DFT results

r2SCAN+rVV10 gives the reaction O-H* + Hf(MeCp)2Me(OMe) → O-Hf(MeCp)2(OMe)* + CH4 (Hf(MeCp)2Me(OMe) = methoxo(methyl)bis(methylcyclopentadienyl)hafnium) at a full inhibitor layer of acetylacetone (enol) (bound by Hacac + OH* → C5H7O2* + H2O; 3.3 per nm²), less one molecule per cell, on amorphous HfO2 with 6.7 OH per nm² (1.19 nm² cell) (remark: not checked against measurements; an unconfirmed saddle; one patch of a glass that a learned potential made) an apparent activation energy relative to the separated reactants of 1.16 eV, an activation barrier relative to the adsorbed state of 2.02 eV and a transition-state destabilization by the inhibitor (positive if raised), inhibited minus uninhibited surface at their respective best sites of 1.78 eV.

B3LYP-D4/C-PCM gives the first intermediate in the aqueous cleavage of the Si-Si bond of SiH-Si at a corner of a ten-atom cage cut from silicon and capped with H, as on a (111) face (a cluster model of silicon) by water (3 further explicit waters, in pure water, associative path; at this point: adduct) a r(Si–Si_leaving) of 2.348 angstrom, a Si–O distance to the incoming group of 1.870 angstrom and a ∠(new ligand–central atom–leaving group) of 93 °.

PBEsol on r2SCAN+rVV10 geometries gives free-standing Al2O3(001) (θ parent phase, C2/m, thickness of 6 cation layers) (hkl for a 11.8 × 2.9 × 5.6 Å cell, 2×1 in-plane cell, +3 H2O per face per 34 Å²) (remark: not checked against measurements) an energy above the bulk α polymorph (corundum, R-3c) plus free H2O at 0 K of -0.2 meV per cation and an energy of the crystal that it was cut from relative to the bulk α (corundum, R-3c) phase of 94.7 meV per cation.

HSE predicts that the B–vacancy complex (B(Si)–V(O)) in alpha-quartz SiO2 (space group #154) (charge 0, spin 1/2, about C1 symmetry, nucleus: O with 2 Si at 1.61 to 1.63 Å, 1.63 Å from the atom with the most spin) has a ¹⁷O isotropic hyperfine coupling constant of -50.9 MHz, a ¹⁷O dipolar hyperfine coupling T (A∥ = a_iso + 2T) of -12.6 MHz, a ¹⁷O quadrupole coupling constant of -5.20 MHz, an EFG asymmetry parameter η of 0.38, an atomic spin population (Voronoi partitioning) of 0.075 electrons and a l = 0 projected spin population in the atom's PAW sphere of 0.006 electrons.

r2SCAN with spin–orbit coupling gives CaIn (space group #139) (crystal structure from r2SCAN) a Sharvin conductance per unit area through the (001) plane of 0.501 ×10¹⁵ S/m², a Sharvin conductance per unit area through the (100) plane of 0.216 ×10¹⁵ S/m², a Sharvin conductance per unit area through the (110) plane of 0.236 ×10¹⁵ S/m², a Sharvin conductance per unit area through the (101) plane of 0.412 ×10¹⁵ S/m² and a Sharvin conductance per unit area through the (111) plane of 0.376 ×10¹⁵ S/m².

DD-r2SCAN gives the Se–O complex (Se(Si)–O(i)) in Si (net spin moment: 1 μB for charge +1, 0 μB for charge 0) (remark: such values missed their lab check) an emission linewidth at 0 K for electron capture by the +1 charge state of 0.06 eV and a photoluminescence linewidth at 0 K for recombination of a valence-band hole with the defect in charge state 0 of 0.06 eV.

r2SCAN-D4//PBE0-D3(BJ) gives the gas-phase reaction AlCl2(OiPr) → AlCl2(OH) + propene (remark: not checked against measurements) a reaction enthalpy ΔHr at T = 298 K of 62.4 kJ mol⁻¹.

rev-vdW-DF2//r2SCAN+rVV10 gives the reaction MoO2Cl2 → MoOCl2* + O* at a full inhibitor layer of acetic acid (bound by AcOH → C2H3O2* + ½ H2; 7.6 per nm²), less one molecule per cell, on bare Ru(0001) surface (A = 1.57 nm² per cell) (remark: not checked against measurements; an unconfirmed saddle; the adsorbed precursor is ionized, so this holds only at about one per cell) an activation barrier relative to the adsorbed state of 0.80 eV.

r2SCAN+rVV10 predicts that tetrakis(dimethylamido)hafnium adsorbed on a full inhibitor layer of (dimethylamino)dimethyl(octyl)silane (bound by SiMe2(nOct)(NMe2) → SiC12H28N* + ½ H2; 1.3 per nm²) on bare Cu(111) (1.48 nm² cell) has a minimum molecule–inhibitor H–H distance of 2.13 angstrom, a Hf height of the precursor above the pristine layer's top heavy atom of 1.8 angstrom and a net Bader charge on the adsorbed molecule of 0.02 e.

HSE gives the Ge–vacancy complex (Ge(Si)–V(Si)) in β-Si3N4 (charge -1, spin 1/2, about C1 symmetry, nucleus: Ge with 4 N at 1.80 to 1.87 Å, part of the defect, 3.73 Å from the atom with the most spin) (remark: the isotropic part lacks core polarization) an a_iso(⁷³Ge) of -0.03 MHz and an anisotropic ⁷³Ge hyperfine coupling constant b (A∥ = a + 2b) of -0.05 MHz.

r²SCAN predicts that an O atom (bonded to 1 In, 2 Ga and 1 Zn; 3.11 Å from the defect) at an O vacancy holding one H (charge -1; as H on metal; the missing O was bonded to 2 In and 1 Ga; nearest metals In at 2.0 Å, In at 2.3 Å, Ga at 2.4 Å, Ga at 3.0 Å and Zn at 3.5 Å) in amorphous In-Ga-Zn-O (In:Ga:Zn = 3:1:2) (remark: not checked against measurements; a learned potential made the glass; metals trap two of the electrons, and in HSE06 such forms are almost never as stable as charge +1; without the cell's charged background, about 0.2 eV higher per unit of positive charge; with the core hole its sign may differ) has an initial-state chemical shift of the O 1s binding energy from its mean in the defect-free film of -0.08 eV and an initial-state O 1s core-level shift (CLS) from the same atom's binding energy in the pristine structure of 0.18 eV.

r2SCAN ΔSCF on r2SCAN+rVV10 geometries gives an O atom (in CO; bonded to C) of reacted W(CO)6 (split into C5O5W (on Mo and O) and CO (on Mo)) on Mo(110)-(2×1)-O (θ = 1/2, 3-fold hollow sites) (surface concentration Γ = 0.89 nm⁻²) (remark: its lab check passed, but had no case like this; other products may be lower) an O 1s core-electron binding energy (CEBE) from EF on a scale anchored to one measured line of 531.25 eV.

HSE06 + transition-state theory with a kT/h prefactor predicts that an N dangling bond (backed by two Si and one Ga) near the interface of Si3N4 on the polar faces of Al0.25Ga0.75N (1.1 Å into the amorphous Si3N4 from interface 1, the metal face, (0001), of Al0.25Ga0.75N against Si3N4, total charge 0, reaction: N-H + H′2 → N-H′ + HH′) (remark: one path at one site in one model; an end point may not be fully relaxed; more than one step, with one saddle converged; not checked against measurements) has a log10 of the backward rate constant in s⁻¹, including ZPE correction, at 125 °C of -9.8 and a log10 of the backward rate constant in s⁻¹, including ZPE correction, at 400 °C of -0.3.

HISS predicts that O-site vacancy in amorphous quaternary In–Ga–Zn–O, In:Ga:Zn = 2:1:2 (averaged across samples, EF at the CBM, relative to half the O2 energy) (remark: a learned potential made the glass; not checked against measurements) has a ΔEf(min) + ΔEm(long-range) for charge state +2 of 4.22 eV.

r²SCAN gives an O atom (bonded to 2 In and 1 Ga; 2.83 Å from the defect) at interstitial H (charge -1; as H on metal; nearest metals Zn at 1.7 Å, In at 1.8 Å, Zn at 2.9 Å, Ga at 3.2 Å and In at 3.4 Å) in a-InGaZnO4 (cooling rate 270 K/ps) (remark: not checked against measurements; a learned potential made the glass; usually not the lowest form at this charge; includes a lasting rearrangement of the glass; without the cell's charged background, about 0.2 eV higher per unit of positive charge; with the core hole its sign may differ) an initial-state chemical shift of the O 1s binding energy from its mean in the defect-free film of -0.15 eV and an initial-state O 1s core-level shift (CLS) from the same atom's binding energy in the pristine structure of -0.36 eV.

harmonic transition-state theory on rev-vdW-DF2 predicts that the reaction AlH(Me-amd)* → AlH* + Me-amd* on Al-terminated RuAl(100) (Me-amd: N,N'-dimethylacetamidinate) (remark: this method missed its lab check on barriers) has a log10(kf/s⁻¹) at 200 °C of 11.0, a log10(kf/s⁻¹) at 300 °C of 11.3, a log10(kf/s⁻¹) at 400 °C of 11.6 and a log10(k_rev/s⁻¹) at 300 °C, per site at unit coverages of 10.1.